DFT results

crystal	space group	functional	remark	bulk modulus K [GPa]
SrCoIn2	Cmcm, no. 63	PBEsol	-	53
Sb3AsNb4O16	P1, no. 1	PBEsol	-	63
Cd6S2Te3Se	Cm, no. 8	PBEsol	-	47
CdRhPdZn	F-43m, no. 216	LDA	-	184
ZrHf2S2Se4	P-3m1, no. 164	optB88-vdW	-	37
Ba2LuPO6	Fm-3m	vdW-DF2	-	141
W2SeS2Te	P1	rVV10	doubtful: it relaxed to a cell whose proportions differ from the given one's by over 8%	51
TaWRu4Pt2	I4/mmm, no. 139	SevenNet-l3i5 (machine-learned potential)	-	281